Task: estimate the r2SCAN result for Zr₄GeSn₃ in P-43m, #215.
Answer: cell volume per atom 33.7 A^3/atom

Q: What does vdW-DF-C09 give for NaCuHgSnSe4 in I-4 (+1.2% biaxial strain in the (110) plane)?
A: The cell volume per atom is 27.8 A^3/atom.

Q: What does PET-OMAD-S (machine-learned potential) give for Ca₅Mg in P-6m2, #187?
A: The cell volume per atom is 37.7 A^3/atom.

Q: What does PET-OMat-S+D3(BJ) (machine-learned potential) give for BiMoN3 in Pmc21?
A: The cell volume per atom is 13.9 A^3/atom.